{"compound": "amorphous InGaZnO4 (cooled at 270 K/ps)", "system": "Ga atom (bonded to 4 O; 3.89 Å from the defect) at an O vacancy holding one H (charge +1; as H on metal; the missing O was bonded to 1 In, 1 Ga and 1 Zn; nearest metals Ga at 1.8 Å, Zn at 1.9 Å, In at 2.2 Å, Zn at 3.2 Å and Ga at 3.2 Å)", "method": "HSE06 on r2SCAN geometries", "remark": "such values missed their lab check; a learned potential made the glass", "quadrupole interaction constant C_Q of the ⁷¹Ga nucleus [MHz]": -15.2}